[r²SCAN with HSE06 band edges] ordered Ga₀.₈₇₅Al₀.₁₂₅As [F-43m], Mo_Ga, atomically ordered alloy, substitution at the 4a Wyckoff site, 4 neighbouring As atoms, average site–As distance 2.46 Å (remark: a charge may not be stable): zero-phonon line energy E_ZPL for capture of a hole by the defect with charge 0 = 1.02 eV, lattice relaxation energy for hole capture by the 0 charge state = 0.13 eV, ⟨ħω⟩ (h⁺ capture, initial q = 0) = 22 meV, HR factor S, lower limit (h⁺ capture, charge state 0) = 6.0, classical barrier for nonradiative hole capture in charge state 0 = 1.47 eV, 300 K emission peak width (FWHM) for capture of a VBM hole by the 0 charge state = 0.20 eV
[r2SCAN meta-GGA] a-GaZnO (Ga:Zn = 5:1), Ga atom (with a share of the trapped electrons; neighbours O at 1.84, 1.84 and 1.87 Å; nearest metal Ga at 2.39 Å; 1.76 Å from the defect) at an O vacancy with one H 2.2 Å away (charge -1; as H on metal; the missing O was bonded to 2 Ga and 1 Zn; the metals nearest to the vacant site are Ga at 1.6 Å, Ga at 1.7 Å, Zn at 2.4 Å, Ga at 3.0 Å and Ga at 3.1 Å) (remark: a learned potential made the glass; metals trap two of the electrons): additional s electron count in the atom's sphere compared with its defect-free value = 0.08
[r²SCAN+rVV10] isolated W_ad on Al(111) (biaxial tension, ε = 3%) (remark: this method missed its lab check on metal adatoms; functionals disagree on its spin): adsorption energy relative to the free atom (negative = bound) = -4.151 eV
[LAK on r²SCAN geometries] a-InGaO (In:Ga = 3:1), In atom (with a share of the trapped electrons; neighbours O at 2.03, 2.17 and 2.18 Å; nearest metal In at 3.10 Å; 1.5 Å from the defect) at an O vacancy (charge 0; the missing O was bonded to 4 In; nearest metals In at 1.5 Å, In at 2.2 Å, In at 2.2 Å, In at 2.5 Å and In at 3.7 Å) (remark: such values missed their lab check, which had only other elements; a learned potential made the glass): QCC C_Q for In-115 = -234 MHz, EFG asymmetry parameter η = 0.37
[r2SCAN meta-GGA] threefold-coordinated Si atom with one dangling bond and three C neighbours, near the interface between SiO₂ and 4H-SiC(11-20), 0.8 Å into the 4H-SiC from interface 1, total charge 0, reaction: Si-H + H′2 → Si-H′ + HH′ (remark: one path at one site in one model; an end point may not be fully relaxed; the same calculation in HSE06 missed its lab check): energy barrier from the initial state to the transition state = 2.66 eV
[HSE06 on r²SCAN geometries] reduced-density amorphous InGaZnO₄ (ρ = 4.75 g cm⁻³), O atom (bonded to 1 Ga and 2 Zn; 3.34 Å from the defect) at two interstitial H from a split H2 (charge 0; as one H on metal and a hydroxyl; the metals nearest to either H are In at 1.7 Å, Zn at 2.4 Å, Zn at 2.4 Å, In at 2.8 Å and Zn at 3.4 Å) (remark: such values missed their lab check; a learned potential made the glass; the structure isn't a minimum in HSE06): ¹⁷O C_Q = 5.29 MHz
[DLPNO-CCSD(T)/CBS//B3LYP-D4 plus ωB97M-V/SMD solvation] Si(SiH₃)F₂-H cluster (silicon model) with its Si-H bond oxidized by H₂O₂ and F⁻ in aqueous solution, stepwise oxidation by 1 molar preassociated etchant with 3 added explicit waters (remark: this method missed its lab check): Gibbs energy change ΔG for forming the prereaction complex from the separated reactants at 25 °C = 22.7 kJ mol⁻¹, G_rel of the Si–O bond-forming, H-transfer transition state TS1 (25 °C, zero at separated reactants) = 29.7 kJ mol⁻¹, relative Gibbs energy of the intermediate adduct (25 °C, separated reactants taken as zero) = 10.2 kJ mol⁻¹, Gibbs energy of the second transition state relative to the separated reactants (Si-F forms, H-O forms, Si-H breaks, O-O breaks and H transfer, 25 °C) = 55.3 kJ/mol, G_rel of the product complex (25 °C, reference: infinitely separated reactants) = -481.8 kJ mol⁻¹
[harmonic transition-state theory on RPBE//rev-vdW-DF2] the reaction Ta((CH3)3CN)(HN(CH3)2)(N(CH3)2)N* → Ta((CH3)3CN)(N(CH3)2)N* + HN(CH3)2* on N-terminated ε-TaN(10-11): log10 of the forward rate constant in s⁻¹ at 200 °C = 11.9, log10 of the forward rate constant in s⁻¹ at 300 °C = 12.5, log10 of the forward rate constant in s⁻¹ at 400 °C = 13.0, log10 k_b (s⁻¹ per site, unit coverages) at 300 °C = 6.0
[LAK on r²SCAN geometries] a-GaZnO (Ga:Zn = 1:2), Zn atom (bonded to 4 O; 3.78 Å from the defect) at an O vacancy (charge 0; the missing O was bonded to 1 Ga and 3 Zn; nearest metals Zn at 1.4 Å, Zn at 1.8 Å, Zn at 1.8 Å, Ga at 3.2 Å and Zn at 3.2 Å) (remark: such values missed their lab check; a learned potential made the glass; includes a lasting rearrangement of the glass): zinc-67 quadrupolar coupling C_Q = 10.0 MHz
[a mean-field microkinetic model on RPBE//rev-vdW-DF2 (worse than guessing on published processes)] Ni₂Al₃ grown by thermal ALD on Al-terminated Ni₂Al₃(10-11) with the pulse sequence Ni(CH2CHCH2)Cp → AlI₃ → H₂, doses: 10 Pa for 2 s then 100 Pa for 10 s then 100 Pa for 10 s, with 5 s purges (remark: this model missed its lab check; growth from the precursor alone may be false; the model has no sink for the precursor's carbon, so any that stays limits growth; no growth of Ni2Al3, with solid C favoured; that may be false, as this functional puts deposition too far uphill): net growth per cycle (GPC) of Al at 300 °C = -0.014 atoms/nm², net growth per cycle (GPC) of Ni at 300 °C = -0.0093 atoms/nm²
[GGA-PBEsol] rutile-structured TiO₂ with Er-for-Ti and F-for-O substitutions (1 and 1, respectively, per 8-f.u. supercell), lowest-energy ordering found, stress-free Cm structure, ideal rutile setting with a ≤ b, clamped single-domain response at 0 K (remark: the same calculation in r2SCAN+rVV10 missed its lab check; functionals disagree on how polar it is; undoped rutile TiO2 comes out much too soft): average static dielectric constant = 68.0, static dielectric constant along c = 65.7
[PBEsol on rescaled r²SCAN geometries] excess oxygen atom in a-Mo₃₆Si₁₈N₄₆, in one cell, at the highest saddle of the easiest endless path, with nearby atoms Si 1.61, Mo 1.89, N 2.22 Å away, without zero-point energy (remark: not checked against measurements; for H in metallic glasses such barriers are mostly above the measured ones; a learned potential made the glass): permeation activation energy (per atom, referenced to gas-phase triplet O₂) = -0.43 eV, diffusion activation energy E_D = 2.50 eV
[r²SCAN on HSE06 geometries] GaN, In_Ga–v_Ga complex, charge 0, spin 3/2, about Cs symmetry, nucleus: In with 4 N at 2.06 to 2.15 Å, part of the defect, 3.22 Å from the atom with the most spin: e²Qq/h of ¹¹⁵In = -142 MHz, net spin within the atom's Voronoi cell = -0.002 electrons
[HSE06 on r²SCAN+rVV10 geometries] Sr and Zr co-doped wurtzite AlN (12.5% and 12.5% of cation sites, respectively), σ = 0, single SQS configuration, Al₃₆Sr₆Zr₆N₄₈ (remark: this method missed its lab check): calculated energy gap (counting any defect levels) = 2.25 eV
[HSE06 on r²SCAN geometries] a-GaZnO (Ga:Zn = 1:1), Ga atom (bonded to 4 O at 1.86 to 1.91 Å), defect-free quenched configuration #3 (remark: such values missed their lab check; a learned potential made the glass; the sign means little, as η is near 1): ⁷¹Ga QCC (C_Q) = -20.9 MHz
[GGA-PBEsol] fcc Rh Σ3(112)[1-10] symmetrical tilt grain boundary with Ge solute, 1 solute atom per 0.71 nm² (remark: the same calculation in r2SCAN missed its lab check): lowest segregation energy, referenced to a substitutional site in bulk Rh (negative values favour segregation) = -0.35 eV
[PBE0-D3(BJ)/SMD//B3LYP-D4] breaking of the Si–O bond by an aqueous HF₂⁻ ion in a Si(OH)₃-OSi(NH₂)₃ cluster representing silicon oxynitride, 3 additional explicit water molecules, 1 M etchant, associative mechanism (remark: this method missed its lab check): Gibbs energy change ΔG for forming the prereaction complex from the separated reactants at 25 °C = -14.8 kJ mol⁻¹, first transition-state free energy referenced to the reactants at infinite separation (silicon–fluorine bond formation, 25 °C) = 35.8 kJ mol⁻¹, relative Gibbs energy of the intermediate adduct (25 °C, separated reactants taken as zero) = 18.2 kJ mol⁻¹, ΔG_TS2 relative to the free reactants (Si-O breaking, T = 25 °C) = 33.5 kJ mol⁻¹, G_rel of the product complex (25 °C, reference: infinitely separated reactants) = 1.8 kJ mol⁻¹
[r2SCAN meta-GGA] a-GaZnO (Ga:Zn = 1:5), Zn atom (with a share of the trapped electrons; neighbours O at 1.97, 2.02 and 2.02 Å; nearest metal Zn at 2.32 Å; 2.17 Å from the defect) at an O vacancy holding one H (charge -1; as H on metal; the missing O was bonded to 5 Zn; nearest metals Zn at 2.0 Å, Zn at 2.0 Å, Zn at 2.2 Å, Zn at 2.4 Å and Zn at 2.5 Å) (remark: a learned potential made the glass; it may ionize in a larger cell; metals trap two of the electrons, and in HSE06 such forms are almost never as stable as charge +1): additional s electron count in the atom's sphere compared with its defect-free value = 0.10
[r²SCAN+rVV10] isolated Al₂O₃(100) slab of 6 cation layers built from the θ phase (C2/m), 1 oxygen each replaced by 2 chlorine on each side per 33 Å² cell, 2×1 in-plane supercell, Miller indices from a 11.8×2.9×5.6 Å cell (remark: not checked against measurements): effective CN in cation plane 1, numbered from the surface inward and averaged over both faces = 4.2, effective CN in cation plane 2, numbered from the surface inward and averaged over both faces = 4.9, effective CN in cation plane 3, numbered from the surface inward and averaged over both faces = 4.9
[ωB97X-D3(BJ)] the transition state of the gas-phase protolysis Al(CH3)2Cl + CH3SH → Al(CH3S)(CH3)Cl + CH4, singlet path: length of the Al-C bond being cleaved = 2.09 Å, Mayer bond order for the Al-C bond being cleaved = 0.72, length of the H-S bond being cleaved = 1.60 Å, Mayer bond order for the H-S bond being cleaved = 0.52, length of the forming Al–S bond = 2.34 Å, Mayer bond index for the forming Al-S bond = 0.68
[HSE06 ΔSCF on r²SCAN+rVV10 geometries] pristine (010) facet of β-phase Ga₂O₃, surface Ga atom (bonded to 3 O, and to F of the adsorbate; 0.1 Å below the adsorbate-free surface's top heavy atom) beside reacted SiF4 (split into F3Si (on Ga and O) and F (on Ga)), adsorbate coverage of 0.73 per nm² (remark: its lab check passed, but had no case like this; the surface is metastable, as it has a lower form; its calibration, in a metal, may not carry over; other products may be lower): E_B(Ga 2p3/2) (adsorbate-free surface E_vac = 0, calibrated to one experimental line) = 1123.36 eV
[optB88-vdW//rev-vdW-DF2] reaction Co(CH3CH(CH2)NC(CH3)NCH(CH3)CH3)(iPr-amd)* → Co(iPr-amd)* + CH3CH(CH2)NC(CH3)NCH(CH3)CH3* on Co(0001), iPr-amd: N,N'-diisopropylacetamidinate (remark: the same calculation in rev-vdW-DF2 missed its lab check; the barrier may be far too high, as the path may not begin at the reactant's lowest pose): barrier height from the adsorbed reactant to the transition state = 0.51 eV
[PBEsol on r²SCAN+rVV10 geometries] shorted FeCAP made of (001)-oriented Pca21 HfO₂ and W(110) electrodes, 8 cation planes thick, bcc W strained to fit the film, abrupt single-domain model, polarization counted from cubic fluorite, with 1/2 H added for each outermost cation at its top interface, polarized away from the top interface (remark: not checked against measurements): electric field across the film thickness (negative when opposing the polarisation) = 1.7 MV/cm
[transition-state theory with Eckart tunneling on CCSD(T)//ωB97X-D3(BJ)] gas-phase reaction MoCl5 + SiH3OH → Mo(OSiH3)Cl4 + HCl, second reactant: a molecular model of a lone silanol, in its smallest model; surface modeled: silica (remark: not checked against measurements; its basis overbinds saddles with such heavy atoms, so the barrier is probably too low): decadic logarithm of the reaction rate constant in cm³ per molecule per second at 100 °C in the high-pressure limit = -16.6, decadic logarithm of the reaction rate constant in cm³ per molecule per second at 200 °C in the high-pressure limit = -16.3, decadic logarithm of the reaction rate constant in cm³ per molecule per second at 300 °C in the high-pressure limit = -16.1, decadic logarithm of the reaction rate constant in cm³ per molecule per second at 400 °C in the high-pressure limit = -15.9
[r²SCAN+rVV10] unpassivated, adsorbate-free Ge(001) surface, 2×1, reaction SiH4(g) → SiH3* + H* (dissociative adsorption; SiH3 goes to the Ge atom and H to the B atom) at the two atoms of one dimer (bare Ge and bare B), 2.56 nm² slab cell (remark: the saddle covers only a later part of the step): R(Si-Ge) in the transition-state geometry, new bond = 2.62 Å, R(H-B) in the transition-state geometry, new bond = 1.23 Å, transition-state interatomic distance of the Si–H bond broken in the reaction = 1.93 Å, lower limit of the transition-state imaginary frequency = 95 cm-1
[r2SCAN meta-GGA] La atom inserted into amorphous MgSiO₃, averaged over the lowest-energy site in each cell (remark: not checked against measurements; a learned potential made the glass; a charge between them is left out, as it didn't stay on the guest): (3+/+) defect level above the top of the valence band = 3.42 eV
[harmonic transition-state theory on rev-vdW-DF2] the reaction (Cp)* → cyclo[CCHCHCHCH]* + H* on Mo/N-terminated β-Mo2N(001) (remark: this method missed its lab check on barriers): log10 of the forward rate constant in s⁻¹ at 200 °C = 7.8, log10 of the forward rate constant in s⁻¹ at 300 °C = 8.8, log10 of the forward rate constant in s⁻¹ at 400 °C = 9.4, log10 k_b (s⁻¹ per site, unit coverages) at 300 °C = 5.8
[PBE0-D3(BJ)//ωB97X-D3(BJ)] the gas-phase dissociation Zr(OMe)4(NCMe) → Zr(OMe)4 + MeCN, NCMe: acetonitrile (remark: not checked against measurements): BDE at 0 K = 0.26 eV
[r2SCAN meta-GGA] 2H-MoS₂ [P6₃/mmc], P_S–Re_Mo complex, 2H polytype, at the measured lattice, charge 0, atom: S with 1 Re at 2.38 Å and 2 Mo at 2.40 to 2.41 Å, 2.4 Å from the defect: net Bader charge on S in the ground state = -0.57 e, S Bader charge variation ΔQ with respect to the perfect lattice = 0.05 e
[r²SCAN+rVV10] Hf₀.₅Zr₀.₅O₂:Mg,Ta (6.25 and 12.5 cat%, respectively) in the monoclinic P21/c phase, σ = 0, single SQS configuration, Hf₁₃Zr₁₃Ta₄Mg₂O₆₄ (remark: not checked against measurements): total energy difference with respect to the polar Pca2_1 polymorph = -51.6 meV per formula unit
[LAK on r²SCAN geometries] amorphous indium gallium zinc oxide with an atomic ratio of In:Ga:Zn = 5:1:3, O atom (of those within 4 Å) whose 1s level changes most at an O vacancy holding two H (charge 0) (remark: such values missed their lab check; a learned potential made the glass; some sites include a lasting rearrangement of the glass): unsigned ¹⁷O QCC (C_Q), avg. of 6 sites = 3.08 MHz, lowest absolute value of C_Q(¹⁷O) across 6 sites = 1.80 MHz, highest absolute value of C_Q(¹⁷O) across 6 sites = 4.51 MHz, SD (1σ) of abs(C_Q) for ¹⁷O over 6 sites = 1.09 MHz
[HSE06//r²SCAN+rVV10] tetragonal SrTiO₃(001), SrO-ended, hydroxylated and restructured, bearing OH bridged between two Sr as well as lattice OH, with 0.8 HF nm⁻² adsorbed, removal of one surface atom as H2O(g), lateral cell area of 1.21 nm² (remark: not checked against measurements; a rebuilt layer, which a real surface needn't reach; an upper bound): ΔE_rem (minimum over sites found, any ligands supplied by the surface) = 0.72 eV